{"compound": "fluorinated β-Ga2O3(010) surface carrying 2.9 terminal plus 8.7 bridging F per nm²", "system": "surface Ga atom (bonded to 2 O and 2 F, and to Cl of the adsorbate; 1.2 Å below the adsorbate-free surface's top heavy atom; one of 2 alike) beside reacted SiMe3Cl (split into C3H9Si (on F) and Cl (on Ga)), coverage 0.73 per nm²", "method": "HSE06 ΔSCF on r2SCAN+rVV10 geometries", "remark": "its lab check passed, but had no case like this; the surface is metastable, as it has a lower form; other products may be lower", "Ga 2p3/2 binding energy shift relative to the substrate peak [eV]": 0.91}